compound & space group & system & method & remark & result & measured \\
\hline
H8CdC4N6S4 & P-1 & - & r²SCAN+D3(BJ) & - & cell parameter a 3.996 Å; b lattice parameter 7.485 Å; unit-cell edge length c 10.03 Å & - \\
CdSe3Zn2 & #156 & Cu substitutional on Zn (Cu_Zn) (site 1 of 2), 1/8 substitution & r2SCAN meta-GGA & - & cell parameter a 4.095 Å; unit-cell edge length c 10.12 Å; doped-site bond distance d_avg, averaged over the 4 nearest neighbours 2.433 Å; ΔV/V (per-atom volumes) -0.993 % & - \\
AgAlS4Zn2 & #121 & - & DFT (PBEsol) & - & cell parameter a 5.477 Å; unit-cell edge length c 10.64 Å; mass per unit volume 4.098 g/cm^3; mean nearest-neighbor separation 2.306 Å; mean bond length at the Zn site for 4-fold coordination 2.332 Å & - \\
mercury thioindate thiospinel & - & - & HSE06 hybrid DFT & - & cell parameter a 7.724 Å; unit-cell edge length c 10.92 Å & a = 10.812 Å (spinel) \\
CdK2O4Pb & #10 & - & r2SCAN meta-GGA & - & cell parameter a 5.908 Å; b lattice parameter 3.434 Å; unit-cell edge length c 6.414 Å; mass per unit volume 6.185 g/cm^3; mean nearest-neighbor separation 2.350 Å; lattice angle β of the conventional cell 107.7 deg & - \\
NbS3Te3W2 & #8 & - & r²SCAN+D3(BJ) & - & cell parameter a 13.61 Å; b lattice parameter 3.416 Å; unit-cell edge length c 10.46 Å; mass per unit volume 7.659 g/cm^3; mean nearest-neighbor separation 2.504 Å; lattice angle β of the conventional cell 123.1 deg & - \\
Sr4Zn & #139 & - & r2SCAN meta-GGA & - & cell parameter a 4.037 Å; unit-cell edge length c 27.40 Å & - \\
PdScSn & #190 & Cd substitutional on Pd (Cd_Pd) (10-fold site), 1/12 substitution & r2SCAN meta-GGA & doubtful: the k-mesh, or the interpolation on it, may be too coarse & cell parameter a 7.463 Å; unit-cell edge length c 7.348 Å & - \\
Si5Ta4V2 & #15 & As substitutional on Si (As_Si) (next to 3 Si, 5 Ta and 2 V), 1/20 substitution & r2SCAN meta-GGA & - & cell parameter a 9.268 Å; b lattice parameter 16.39 Å; unit-cell edge length c 4.966 Å; doped-site bond distance d_avg, averaged over the 10 nearest neighbours 2.683 Å; ΔV/V (per-atom volumes) 0.363 % & - \\
CaHfO3 & R-3 & - & HSE06 hybrid DFT & - & cell parameter a 5.543 Å; unit-cell edge length c 15.27 Å; mass per unit volume 6.536 g/cm^3; mean nearest-neighbor separation 2.098 Å; minimum nearest-neighbour distance 2.044 Å & - \\
Mg5Ni & P4/mmm & - & r2SCAN meta-GGA & - & cell parameter a 3.134 Å; unit-cell edge length c 11.83 Å; mass per unit volume 2.575 g/cm^3; mean nearest-neighbor separation 2.889 Å; minimum nearest-neighbour distance 2.644 Å & - \\
AlCu2GaS4 & #121 & - & r2SCAN meta-GGA & - & cell parameter a 5.249 Å; unit-cell edge length c 10.70 Å & - \\